First-principles data

Calculations on Zr substituting for one Ni atom at a depth of 4.2 Å in Al/Ni-terminated NiAl(110) with BEEF-vdW on rescaled rev-vdW-DF2 geometries (remark: the same calculation in rev-vdW-DF2 missed its lab check on pure metals) yield a ΔE for host + Zr(s) → host with Zr replacing one Ni + Ni(s, ferromagnetic) of 2.42 eV.